First-principles data

We ran r²SCAN+rVV10 with HSE06 band edges on the gallium nitride (10$\bar{1}$0) [P6$_3$mc]/aluminum niobate (001) [C2/m] heterojunction and found that its valence band step from AlNbO$_4$ to GaN is 2.30 eV and its conduction band step from AlNbO$_4$ to GaN is 0.386 eV.
When CrGe$_2$ [No. 139] is calculated with DFT (r2SCAN), the volume per atom is 15 Å³/atom.
We ran HSE06 + spin-orbit coupling on the Zn$_{0.375}$Cd$_{0.625}$Se/Hg$_{0.125}$Cd$_{0.8125}$Mg$_{0.0625}$S$_{0.75}$Se$_{0.25}$ heterojunction, strained to InP (001) and found that its conduction band step from Zn$_{0.375}$Cd$_{0.625}$Se to Hg$_{0.125}$Cd$_{0.8125}$Mg$_{0.0625}$S$_{0.75}$Se$_{0.25}$ is -0.246 eV, its valence band step from Hg$_{0.125}$Cd$_{0.8125}$Mg$_{0.0625}$S$_{0.75}$Se$_{0.25}$ to Zn$_{0.375}$Cd$_{0.625}$Se is 0.325 eV, its computed band gap E$_g$ of Zn$_{0.375}$Cd$_{0.625}$Se is 1.62 eV and its computed band gap E$_g$ of Hg$_{0.125}$Cd$_{0.8125}$Mg$_{0.0625}$S$_{0.75}$Se$_{0.25}$ is 1.70 eV.
We ran r²SCAN with HSE06 band edges on Yb3Si5 on Ge(001) and found that its Schottky barrier to the conduction band is 0.249 eV and its Schottky barrier to the valence band is 0.404 eV.
We ran r²SCAN+rVV10 on aluminum(111) [Fm$\bar{3}$m] on strontium germanate (11$\bar{1}$) [C2/c], coincidence cell 2 and found that its shortest nearest-neighbor distance across the interface is 1.84 angstrom and its interface dipole (ID) is 0.999 eV.
We ran r²SCAN+rVV10 on the sodium oxide (111) (antifluorite structure)–ruthenium(0001) interface and found that its metal–substrate distance is 2.96 angstrom.
We ran r²SCAN+rVV10 on praseodymium oxytelluride (102) [I4/mmm] on Ga$_2$AsP(001) [P$\bar{4}$m2] [zincblende (100)], coincidence cell 2 and found that its ideal work of separation (W$_{sep}$) is 0.903 J/m2, its shortest nearest-neighbor distance across the interface is 1.89 angstrom and its interface dipole (ID) is -1.49 eV.
When copper(100) [Fm$\bar{3}$m] on hafnium oxide (100) [Pca2$_1$] is calculated with r²SCAN+rVV10, the shortest nearest-neighbor distance across the interface is 2.02 angstrom and the interface dipole (ID) is 0.180 eV.
When Fe(110) on CaO(001) (rock salt structure) is calculated with r²SCAN+rVV10 (remark: this method failed a lab check: a work of adhesion's change between two substrates), the separation work is 1.00 J/m2, the work of adhesion (capped at twice the metal surface energy) is 0.997 J/m2 and the wetting angle is 130 °. As measured, Fe on CaO has a work of adhesion of 0.806 J/m² (liquid metal, in Ar, sessile drop contact angle).
We ran DFT (r2SCAN) on Al3Ni on amorphous ZrO2 (remark: a learned potential made the glass) and found that its work function of the separated electrode is 4.13 eV and its work of adhesion W$_{ad}$ for rigid separation is 1.83 J/m2.
When the lanthanum scandate (100) (orthorhombic perovskite structure)–tungsten(110) interface is calculated with r²SCAN+rVV10 with HSE06 band edges, the Schottky barrier to the conduction band is 1.58 eV.
When the barium bismuthate (111) [C2/m]/arsenic triselenide (010) [P2$_1$/c] heterojunction is calculated with r²SCAN+rVV10 with HSE06 band edges, the valence band step from As$_2$Se$_3$ to BaBiO$_3$ is -0.149 eV and the conduction band step from As$_2$Se$_3$ to BaBiO$_3$ is -1.53 eV.